Formula & Symmetry & System & Theory & net magnetization [Bohr magnetons per atom] \\
\hline
tetragonal MnRu$_4$Ge$_3$ & I4/mmm & - & GGA-PBEsol & 0.00 \\
Fe2Co3Cu3 & P-4m2 & +1% uniaxial strain along [110] & GGA-PBEsol & 1.27 \\
rhombohedral FeZnPb$_2$O$_6$ & R3 & +1.5% uniaxial strain along [0001] & GGA-PBEsol & 0.41 \\
tetragonal ordered Mg$_{0.5}$Cd$_{0.5}$CoNiIn & P-4m2 & at 8 GPa & MS-PBEl & 0.31 \\